Computed values

When cubic AgCo₂Te₄ [Fd3̄m, #227] is calculated with DFT (r2SCAN), the volume-normalized absorption cross section of a small nanosphere in water (400–700 nm) is 18 μm²/μm³ and the volume-normalized absorption cross section of a small nanosphere in water (700–1350 nm) is 6.0 μm²/μm³.
When cubic MnRhRuSb [F4̄3m, #216] is calculated with DFT (r2SCAN), the volume-normalized absorption cross section of a small nanosphere in water (400–700 nm) is 11 μm²/μm³ and the volume-normalized absorption cross section of a small nanosphere in water (700–1350 nm) is 5.9 μm²/μm³.
When tetragonal Ba₂Cu₃Ge₄Zn [P4̄m2, #115] is calculated with DFT (r2SCAN), the volume-normalized absorption cross section of a small nanosphere in water (400–700 nm) is 20 μm²/μm³ and the volume-normalized absorption cross section of a small nanosphere in water (700–1350 nm) is 8.1 μm²/μm³.
When tetragonal AlAu₄Mg₃ [P4/mmm, #123] is calculated with DFT (r2SCAN), the volume-normalized absorption cross section of a small nanosphere in water (400–700 nm) is 7.3 μm²/μm³ and the volume-normalized absorption cross section of a small nanosphere in water (700–1350 nm) is 2.4 μm²/μm³.
When LaMg2Bi2 [P-3m1] is calculated with r2SCAN+rVV10, the volume-normalized absorption cross section of a small nanosphere in water (400–700 nm) is 10 μm²/μm³ and the volume-normalized absorption cross section of a small nanosphere in water (700–1350 nm) is 7.2 μm²/μm³.
We ran DFT (r2SCAN) on tetragonal Ge₂Sb₂TiZr [P4mm, #99] and found that its volume-normalized absorption cross section of a small nanosphere in water (400–700 nm) is 8.4 μm²/μm³ and its volume-normalized absorption cross section of a small nanosphere in water (700–1350 nm) is 4.7 μm²/μm³.
We ran DFT (r2SCAN) on tetragonal GeIn₄La₅ [P4/mmm, #123] and found that its volume-normalized absorption cross section of a small nanosphere in water (400–700 nm) is 17 μm²/μm³ and its volume-normalized absorption cross section of a small nanosphere in water (700–1350 nm) is 4.4 μm²/μm³.
We ran DFT (r2SCAN) on Ti5Sn3Si [P63/mcm] and found that its volume-normalized absorption cross section of a small nanosphere in water (400–700 nm) is 14 μm²/μm³ and its volume-normalized absorption cross section of a small nanosphere in water (700–1350 nm) is 4.9 μm²/μm³.
When tetragonal AgCa₃Rh₂ [P4/mmm, #123] is calculated with DFT (r2SCAN), the volume-normalized absorption cross section of a small nanosphere in water (400–700 nm) is 37 μm²/μm³ and the volume-normalized absorption cross section of a small nanosphere in water (700–1350 nm) is 4.7 μm²/μm³.
We ran DFT (r2SCAN) on tetragonal InLa₂Pd₄Sn₃ [P4̄m2, #115] and found that its volume-normalized absorption cross section of a small nanosphere in water (400–700 nm) is 26 μm²/μm³ and its volume-normalized absorption cross section of a small nanosphere in water (700–1350 nm) is 7.2 μm²/μm³.
We ran r2SCAN+rVV10 on monoclinic Bi₂Pd₂Sr [C2/m, #12] and found that its volume-normalized absorption cross section of a small nanosphere in water (400–700 nm) is 22 μm²/μm³ and its volume-normalized absorption cross section of a small nanosphere in water (700–1350 nm) is 7.0 μm²/μm³.
When YSc2Ag6 [C2/m] is calculated with DFT (r2SCAN), the volume-normalized absorption cross section of a small nanosphere in water (400–700 nm) is 20 μm²/μm³ and the volume-normalized absorption cross section of a small nanosphere in water (700–1350 nm) is 6.2 μm²/μm³.
When orthorhombic PdTmZn [Pnma, #62] is calculated with DFT (r2SCAN), the volume-normalized absorption cross section of a small nanosphere in water (400–700 nm) is 21 μm²/μm³ and the volume-normalized absorption cross section of a small nanosphere in water (700–1350 nm) is 4.6 μm²/μm³.
When Tm5In3 [P63/mcm] is calculated with DFT (r2SCAN), the volume-normalized absorption cross section of a small nanosphere in water (400–700 nm) is 25 μm²/μm³ and the volume-normalized absorption cross section of a small nanosphere in water (700–1350 nm) is 6.0 μm²/μm³.
We ran DFT (r2SCAN) on orthorhombic Ag₅EuIn [Pnma, #62] and found that its volume-normalized absorption cross section of a small nanosphere in water (400–700 nm) is 23 μm²/μm³ and its volume-normalized absorption cross section of a small nanosphere in water (700–1350 nm) is 3.8 μm²/μm³.
We ran DFT (r2SCAN) on tetragonal Ca₂CoNPd [P4/mmm, #123] and found that its volume-normalized absorption cross section of a small nanosphere in water (400–700 nm) is 20 μm²/μm³ and its volume-normalized absorption cross section of a small nanosphere in water (700–1350 nm) is 7.2 μm²/μm³.